a-InGaZnO₄ containing one V_O (cooling rate = 3 K/ps), 168-atom sample no. 7 / DFT-HSE06 (remark: a learned potential made the glass; not checked against measurements) / minimax barrier for long-range diffusion starting at the lowest-energy site, charge state +2: 1.35 eV